Simulation summary

## orthorhombic Si₂GeSn in Pmm2, neutral V_Sn defect, +1.5% equibiaxial strain parallel to (001) ({001} of the underlying tetragonal lattice), 32-atom simulation cell, pure elements as reservoirs
SCAN results
remark: doubtful: it includes the strain energy of another functional's geometry
energy of formation: 3.10 eV

## rhombohedral Ba₂Pd₆SiP in R3̄m, neutral Cᵢ defect, 30-atom cell, chemical potentials of the pure elements
BLYP results
remark: doubtful: it includes the strain energy of another functional's geometry
energy of formation: 2.31 eV

## In5AlAs6 in P31m, neutral In vacancy (site 1 of 2), 36-atom cell, from the pure elements
LDA results
remark: doubtful: it includes the strain energy of another functional's geometry
energy of formation: 3.52 eV

## tetragonal Cs₂CuMnCl₆ in I4/mmm, neutral V_Cl defect (next to 1 Mn), 30-atom cell, chemical potentials of the pure elements
r2SCAN results
remark: doubtful
energy of formation: 1.49 eV

## hexagonal AuCu₆In in P6̄m2, neutral V_Cu defect (site 1 of 2), 24-atom cell, chemical potentials of the pure elements
r2SCAN results
energy of formation: 0.67 eV

## trigonal Hf₃IrAu₂Al₃ in P31m, neutral Hf_Au defect, 27-atom cell, chemical potentials of the pure elements
vdW-DF3-opt2 results
remark: doubtful: it includes the strain energy of another functional's geometry
energy of formation: 3.26 eV

## InGa5N5Sb in P3m1, neutral Ga vacancy (site 2 of 5), 36-atom cell, from the pure elements
PBEsol results
energy of formation: 1.21 eV

## Hg4SSe2Te in I-42m, neutral Hg-on-Se antisite, 32-atom cell, from the pure elements
vdW-DF3-opt2 results
energy of formation: 1.58 eV